First-principles data

crystal	symmetry	case	functional	mean NN distance [Å]	film thickness t from the outermost nuclear positions [Å]	shortest interatomic distance d_min [Å]
cristobalite-type AlPO4	I-4	(100) surface, 5.1 Å film	PBE	1.586	2.366	1.542